| Formula | Symmetry | Case | Method | Remark | Result |
|---|---|---|---|---|---|
| tetragonal RhNi4 | I4/m, no. 87 | - | LDA | doubtful: it includes the strain energy of another functional's geometry | formation enthalpy 0.03 eV/atom |
| rhombohedral PdAu2(11-20) surface | R-3m, no. 166 | 5.7 Å thin film | r2SCAN | - | density of states N(E) averaged over approximately E_F ± 0.2 eV 0.526 states/eV per atom |
| In3Al2As4Sb | Imm2 | (010) surface, 4.3 Å film | r2SCAN+D3(BJ) | - | specific surface energy 0.64 J m-2 |
| tetragonal Y5RuIr4 | P4/mmm, no. 123 | - | OFR2 | doubtful: it includes the strain energy of another functional's geometry | formation enthalpy -0.72 eV/atom |
| trigonal Pb2CdSeTe2(11-20) surface | P3m1, no. 156 | 4.4 Å thin film | HSE06 | - | ionisation energy 5.34 eV |
| rhombohedral PbSnS2 | R-3m, no. 166 | neutral Sn monovacancy, vs. pure elements, 32 atoms/cell | HSE06 | doubtful: it includes the strain energy of another functional's geometry | formation enthalpy 0.54 eV |
| orthorhombic ZrNbMo | Imma, no. 74 | - | optB88-vdW | - | density of states N(E) averaged over approximately E_F ± 0.4 eV 1.053 states/eV per atom |
| tetragonal Zr2MnRh(110) surface | P4/mmm, no. 123 | 6.8 Å thin film | PBEsol | - | work function φ 4.08 eV |
| trigonal PtSnMoS6 | P312, no. 149 | 2D slab, N = 2 layers | HSE12s | - | calculated min. direct gap 0.402 eV |
| YbHg2 | - | thin (11-20)-oriented layer, ca. 10 Å thick, outermost mercury exchanged for magnesium | HSE06 | doubtful | density of states N(E) averaged over approximately E_F ± 0.2 eV 0.709 states/eV per atom |
| ordered In0.875Ga0.125Se | - | neutral In monovacancy (site 3 of 3) in a sheet, calculated in a cell of 32 atoms | r2SCAN+D3(BJ) | doubtful | total spin magnetic moment of the cell 0.333 μB; maximum spin magnetic moment on a single atom 0.049 μB |
| Ga3AlAsSb3 | P1 | neutral Al vacancy, 32-atom cell | r2SCAN | - | calculated energy of the lowest unoccupied state relative to the highest occupied state 0.000 eV |
| monoclinic ordered MoSe0.5Te1.5 | P2/m, no. 10 | - | r2SCAN+rVV10 | - | average interlayer distance d 6.994 Å |
| rhombohedral Fe2RuB3 | R32, no. 155 | - | HISS | - | calculated bandgap 0.00 eV |
| B2 ScCo(110) surface | - | 8.7 Å thin film | HSE06 | doubtful | work function φ 4.08 eV |
| triclinic CaAu10Ag2 | P-1, no. 2 | Li-for-Ag substitution, 1-in-4 replacement | r2SCAN | - | unit-cell edge length a 5.558 Å; lattice parameter b 7.078 Å; unit-cell parameter c 7.302 Å; average distance from the dopant site to its 10 nearest neighbors 2.719 Å; per-atom volume change ΔV/V_0 -1.365 % |
| orthorhombic ZnSiPAs | I2_12_12_1, no. 24 | S-for-As substitution, 1-in-8 replacement | r2SCAN | - | calculated largest gap near E_F 1.256 eV; calculated energy of the lowest unoccupied state relative to the highest occupied state 0.000 eV |
| tetragonal CuGaAl(100) surface | P4/nmm, no. 129 | 22.4 Å thin film | r2SCAN | - | mean nearest-neighbour (NN) spacing 2.474 Å; slab thickness between the outermost nuclei 20.41 Å; separation of the closest pair of atoms 2.466 Å |
| orthorhombic UReB4(010) surface | Cmmm, no. 65 | 13.9 Å thin film | rVV10+SOC | - | work function φ 3.48 eV |
| LuPdSn | P31m | neutral Sn vacancy, 27-atom cell | r2SCAN+SOC | - | density of states N(E) averaged over approximately E_F ± 0.4 eV 0.404 states/eV per atom |
| tetragonal Y8AuGe5 | I-4, no. 82 | Ga-for-Ge substitution (site 1 of 2), 1-in-10 replacement | HSE06 | - | energy of substitution 1.14 eV |
| triclinic Sn3Ge2Si2 | P1, no. 1 | neutral Sn monovacancy (next to 1 Ge and 3 Sn), vs. pure elements, 28 atoms/cell | LDA | doubtful: it includes the strain energy of another functional's geometry | formation enthalpy 2.02 eV |
| monoclinic Cd2Ga8Sb8TeS | Pm, no. 6 | - | r2SCAN | - | formation enthalpy -0.30 eV/atom |
| orthorhombic W4ReMo3Sn4 | Amm2, no. 38 | - | r2SCAN+rVV10 | - | formation enthalpy 0.04 eV/atom |